Computed values

compound & space group & system & functional & volume per atom [Å3/atom] \\
\hline
gamma-indium(II) selenide & R3m & - & MACE-MPA-0+D3(BJ) (machine-learned potential) & 30.2 \\
AuLuOS & Cmme & - & SevenNet-0 (machine-learned potential) & 17.1 \\
KAg3ZrSe4 & P-43m & -0.8% uniaxial strain along [110] & PBEsol & 28.9 \\
AsMg$_{2}$P$_{7}$ & P1 & - & r²SCAN & 20.2 \\
half-Heusler RuSbTa & - & +2.4% [001] uniaxial strain & PBEsol & 19.3 \\
HfN$_{3}$Zr$_{2}$ & P$\bar{6}$m2 & - & HSE06 & 11.8 \\
Pb$_{3}$Se$_{3}$SnTe & R3m & biaxially strained by -1% in the (0001) plane & PBEsol & 28.8 \\
Au$_{6}$Nb$_{2}$Ta & R$\bar{3}$m & - & r²SCAN & 17.2 \\